First-principles data

With HISS, we obtain for a Ga DB (N_3 back-bonds) with added Cl near the SiO2/GaN(1-100) interface (0.6 Å into the GaN from interface 1) (remark: one site in one model; the site was built around H, so may be tight; a lower structure may be missing; not checked against measurements) a passivation reaction energy relative to Cl2 molecules, with the Fermi level at GaN midgap (negative if exothermic) of -0.60 eV and a ΔE_pass for HCl → 1/2 H2 passivation (exothermic < 0), EF at midgap of GaN of 0.42 eV.

Calculations on the Cl-decorated V_O near the interface of SiO2 on Si0.75Ge0.25(001) strained to match Si (0.3 Å into the Si0.75Ge0.25 from interface 1) with HISS (remark: one site in one model; not checked against measurements) yield a passivation reaction energy relative to Cl2 molecules, with the Fermi level at Si0.75Ge0.25 midgap (negative if exothermic) of -1.57 eV and a ΔE_pass for HCl → 1/2 H2 passivation (exothermic < 0), EF at midgap of Si0.75Ge0.25 of -0.55 eV.

With HISS, we obtain for a near-interfacial C DB (three back bonds to Si) with added Cl in a stack of SiO2 on {0001}-oriented 4H-SiC (0.9 Å into the 4H-SiC from interface 2, the C face, (000-1), of 4H-SiC against SiO2) (remark: one site in one model; the site was built around H, so may be tight; a lower structure may be missing; not checked against measurements) a reaction energy ΔE for passivation with Cl2 molecules as the atom reservoir (ΔE < 0 if exothermic, EF at midgap in 4H-SiC) of 0.50 eV and a ΔE_pass for HCl → 1/2 H2 passivation (exothermic < 0), EF at midgap of 4H-SiC of 1.52 eV.

Calculations on an As DB (neighbors: 2 Ga, 1 In) with Cl added, close to the interface between Al2O3 and In0.5Ga0.5As(110) (1.0 Å into the In0.5Ga0.5As from interface 2, the lower (110) face of In0.5Ga0.5As against Al2O3) with HSE06 hybrid DFT (remark: one site in one model; the site was built around H, so may be tight; a lower structure may be missing; the passivant also bonds to other atoms; a nearby site is lower; a lower state of another sort isn't counted; not checked against measurements) yield a passivation reaction energy relative to Cl2 molecules, with the Fermi level at In0.5Ga0.5As midgap (negative if exothermic) of 0.29 eV and a ΔE_pass for HCl → 1/2 H2 passivation (exothermic < 0), EF at midgap of In0.5Ga0.5As of 1.27 eV.

With HISS, we obtain for a near-interface N vacancy with incorporated Cl in the Si2N2O/Si(001) stack (0.2 Å into the Si from interface 1) (remark: one site in one model; the defect moves or rebonds away from this site; not checked against measurements) a passivation energy E_pass vs. molecular Cl2 (EF = Ev + Eg/2 of Si, exothermic if negative) of -0.87 eV and a reaction energy ΔE of defect + HCl → passivated defect + 1/2 H2 (Fermi level at Si midgap, negative when exothermic) of 0.15 eV.